Computed values

InGaZnO₄ (amorphous, bare surface), surface Zn atom (bonded to 4 O; 1.6 Å below the adsorbate-free surface's top heavy atom) beside the adsorbed product of the step Ta(NMe2)5 → Ta(NMe2)4* + NMe2*, at a coverage of 0.86/nm²
functional: HSE06 ΔSCF on r2SCAN+rVV10 geometries
remark: its lab check passed, but had no case like this; one small patch, and a learned potential made the glass; the product may have lower forms
Zn 2p3/2 binding energy shift relative to the substrate peak: -0.10 eV